compound & symmetry & system & method & remark & result \\
\hline
added Rh atom in a-Si$_2$N$_2$O & - & charge +1, Fermi level at mid-gap, mean over cells' lowest sites & HSE06 on r2SCAN geometries & not checked against measurements; a learned potential made the glass; the guest binds to a flaw of the glass in some cells & incorporation energy relative to an isolated Rh atom -1.92 eV \\
ZrSi2 & Cmcm & Al on Zr's site, rich limits set by the pure elements or spontaneous vacancies, ignoring other compounds & r²SCAN & not checked against measurements & Al impurity formation energy in the Zr-rich limit, referenced to bulk Al 3.67 eV; Al impurity formation energy in the Si-rich limit, referenced to bulk Al 2.09 eV \\
Ta$_4$N$_5$ & I4/m & V_Ta–H complex, H next to 1 N, including the vacancy's formation, H taken from H2 gas, removed Ta referred to the pure element & PBEsol on rescaled r2SCAN geometries & not checked against measurements & energy of solution ΔE$_{sol}$ (ZPE not included) 2.97 eV; zero-point-corrected dissolution energy (zero-point term from r²SCAN) 3.14 eV \\
HfN & Fm-3m & interstitial chlorine atom, most stable site, Cl takes a site of N and pushes that atom out, Cl next to 4 N and 6 Hf, host N displaced off the lattice sites, Cl taken from Cl2 gas & r2SCAN+rVV10 on rescaled r2SCAN geometries & not checked against measurements; the small cell strains the interstitial, raising its energy & energy of solution ΔE$_{sol}$ (ZPE not included) 7.29 eV; zero-point-corrected dissolution energy (zero-point term from r²SCAN) 7.34 eV \\
Al & Fm-3m & beryllium on a lattice site & RPBE on r2SCAN geometries & not checked against measurements & heat of solution of Be from bulk beryllium 0.64 eV \\
Ni$_3$Si & Pm-3m & germanium dopant on a silicon site, rich limits set by the pure elements or spontaneous vacancies, ignoring other compounds & PBEsol on r2SCAN geometries & not checked against measurements & Ge impurity formation energy in the Ni-rich limit, referenced to bulk Ge -1.34 eV; Ge impurity formation energy in the Si-rich limit, referenced to bulk Ge 0.78 eV \\
added Sb atom in a-MoN & - & relaxed from the largest voids, mean over sites & PBEsol on r2SCAN geometries & not checked against measurements; a learned potential made the glass; an estimate, as the glass settled further at some sites & heat of solution relative to bulk Sb 1.45 eV \\
Ta$_2$N & P-31m & bismuth dopant on a nitrogen site, the lowest of the inequivalent sites, rich limits set by the pure elements or spontaneous vacancies, ignoring other compounds & r²SCAN & not checked against measurements & Bi impurity formation energy in the Ta-rich limit, referenced to bulk Bi 9.17 eV; Bi impurity formation energy in the N-rich limit, referenced to bulk Bi 12.25 eV \\
Ta4N3 & I4/mmm & K on Ta's site, vacancy-ordered rock-salt structure, the lowest of the inequivalent sites & PBEsol on r2SCAN geometries & not checked against measurements & dissolution energy of K with elemental bulk K and Ta as reference states 3.84 eV \\
NbN & P-6m2 & interstitial beryllium atom & PBEsol on r2SCAN geometries & not checked against measurements & heat of solution of Be from bulk beryllium 2.16 eV \\
TiTaN$_2$ & I4$_1$/amd & indium dopant on a tantalum site, an ordered alloy & PBEsol on r2SCAN geometries & not checked against measurements & dissolution energy of In with elemental bulk In and Ta as reference states 4.35 eV \\
Ta & Im-3m & interstitial bromine atom, most stable site, Br next to 6 Ta, Br taken from HBr with release of H2 & RPBE on rescaled r2SCAN geometries & not checked against measurements & energy of solution ΔE$_{sol}$ (ZPE not included) 4.73 eV; zero-point-corrected dissolution energy (zero-point term from r²SCAN) 4.75 eV \\
Ti$_3$SiC$_2$ & P6$_3$/mmc & V_C–O complex, O next to 6 Ti, including the vacancy's formation, O taken from H2O with release of H2, removed C referred to the pure element & RPBE on rescaled r2SCAN geometries & not checked against measurements & energy of solution ΔE$_{sol}$ (ZPE not included) -0.57 eV; zero-point-corrected dissolution energy (zero-point term from r²SCAN) -0.78 eV \\
an extra Mo atom in organosilicate glass (SiCOH) with CH2 as a quarter of its bridges & - & charge 0, mean over cells' lowest sites & r²SCAN & not checked against measurements; the glass is a bond-switching model & incorporation energy relative to an isolated Mo atom -1.12 eV \\
TiSi$_2$ & Cmcm & beryllium dopant on a titanium site, rich limits set by the pure elements or spontaneous vacancies, ignoring other compounds & RPBE on r2SCAN geometries & not checked against measurements & Be impurity formation energy in the Ti-rich limit, referenced to bulk Be 3.40 eV; Be impurity formation energy in the Si-rich limit, referenced to bulk Be 2.02 eV \\
NbSi$_2$ & P6$_2$22 & interstitial phosphorus atom, most stable site, P next to 4 Si and 4 Nb, P taken from P2 gas & PBEsol on rescaled r2SCAN geometries & not checked against measurements & energy of solution ΔE$_{sol}$ (ZPE not included) 1.82 eV; zero-point-corrected dissolution energy (zero-point term from r²SCAN) 1.86 eV \\